Calculated properties

Formula, Symmetry, Case, Functional, Remark, Result
TiS₃ (titanium trisulfide), No. 11, "Se substituting for S, at (0.62, 0.25, 0.83), Wyckoff 2e, for the growth condition that minimizes the defect's E_f", r2SCAN+rVV10 with HSE06 band edges, -, E_form (EF at midgap) 0.24 eV
Ga₀.₆₃₃Mo₀.₃₆₇As, No. 216, disordered solid solution, r²SCAN, "The cell didn't keep the structure that is given, since its atoms moved up to 1.0 Å from their sites, so its values are those of a distorted form", average volume per atom 22.4 Å³ per atom
2H-silver gallium oxide (101̄1), -, "terminated by half a plane of Ga, with O beneath, from the bulk band edges", r²SCAN, -, ionization energy 5.15 eV
AgAl3As2Se2, P-4m2, "Si on Al's site, site 1d at 0 0 0.5", HSE06, further charges may be stable, ε(+/-) − Ev 1.99 eV; Ec − ε(+/-) 0.08 eV
Cr₂Zr (110), No. 63, "Zr₂Cr-terminated, with 2 Cr beneath", r²SCAN, -, outward displacement of the outermost Cr atoms relative to the slab centre 0.05 Å; outward displacement of the outermost Zr atoms relative to the slab centre -0.13 Å
Hf₅S₈ (001), No. 12, "terminated by 2 S, with 2 Hf beneath", r²SCAN, -, vacuum work function 5.09 eV
C (carbon), No. 227, "N at an interstitial site, at the allowed chemical potentials that minimize its formation energy", r2SCAN with HSE06 band edges, -, defect formation energy of the +1 charge state for EF at the valence band edge 10.08 eV; defect formation energy of the 0 charge state for EF at the valence band edge 10.83 eV; defect formation energy of the -1 charge state for EF at the valence band edge 14.90 eV
Y₄GeO₈, No. 62, "Ce substituting for Y, 4c (0.02, 0.25, 0.03)", r2SCAN with HSE06 band edges, -, luminescence band width at room temperature for capture of a hole by the defect with charge 0 0.63 eV
rhombohedral lanthanum ferrite, -, -, r2SCAN+U, -, calculated minimum direct band gap 2.76 eV
LaAl3O6, C2/c, "(110) surface, ending in O over LaAlO2, from the bulk band edges", HSE06, -, CBM depth below vacuum 3.43 eV
DyTlSe₂, No. 166, "Se-on-Tl antisite defect, at the allowed chemical potentials that minimize its formation energy", r2SCAN+rVV10 with HSE06 band edges, further charges may be stable, defect formation energy of the +1 charge state for EF at the valence band edge 2.02 eV; defect formation energy of the 0 charge state for EF at the valence band edge 1.23 eV; defect formation energy of the -1 charge state for EF at the valence band edge 1.24 eV; defect formation energy of the -2 charge state for EF at the valence band edge 2.32 eV; defect formation energy of the -3 charge state for EF at the valence band edge 3.23 eV
Lu₃B₅O₁₂, No. 53, "Cl substituting for O, 4h site at (0, 0.24, 0.07)", DD-RSH-CAM, -, ε(+/-) − Ev 7.15 eV; Ec − ε(+/-) 1.84 eV